Simulation summary

DFT (PBEsol) gives the SnTa2Se4 (100) surface (Imm2) (3.4 Å film) (remark: doubtful) a D(E) averaged from about 0.2 eV below to about 0.2 eV above EF of 0.684 states/eV per atom.

HSE06+D3(BJ) gives Nb substituting for Hf in HfTe3 (P21/m) (1 in 8) a D(E) averaged from about 0.4 eV below to about 0.4 eV above EF of 0.217 states/eV per atom.

DFT (PBEsol) predicts that Cr substituting for Ga in zinc-blende GaN (F-43m) (1 in 27) has a total spin magnetic moment of the cell of 2.926 μB and a highest spin magnetic moment among all atomic sites of 2.216 μB.

PBEsol+SOC predicts that Na2LaSbTeS3 (Pm) has a computed bandgap of 1.19 eV.